Simulation summary

* Sb6Te2Se [P-3m1, no. 164]: r2SCAN+rVV10 formation energy -0.08 eV per atom
* CdZnTeS [Pca2_1, no. 29]: hybrid DFT (HSE06) formation energy -0.70 eV per atom
* Ti4V5MnFe14Si8 [F-43m, no. 216]: DFT (r2SCAN) formation energy -0.41 eV per atom
* RhIr2Sn3 [Pnma]: DFT (r2SCAN) formation energy -0.33 eV per atom
* Ba2C6(CN2) [P-3m1, no. 164]: DFT (r2SCAN) formation energy -0.41 eV per atom
* Sr3Ni2(CN2)N2 [P-4m2, no. 115]: DFT (r2SCAN) formation energy -0.74 eV per atom
* BiTeSe3 [P2_1/m, no. 11]: r2SCAN+rVV10 formation energy -0.10 eV per atom
* SbTe2 [P-3m1, no. 164]: r2SCAN+rVV10 formation energy -0.04 eV per atom
* Pd2SiSe4 [I4_1/amd, no. 141]: r2SCAN+rVV10 formation energy -0.26 eV per atom
* YZrRu [Pnma, no. 62]: DFT (PBEsol) formation energy -0.36 eV per atom
* Co3Ru [P-6m2, no. 187]: DFT (r2SCAN) formation energy 0.15 eV per atom
* HfBeAs2 [P3m1, no. 156]: r2SCAN+rVV10 formation energy -0.63 eV per atom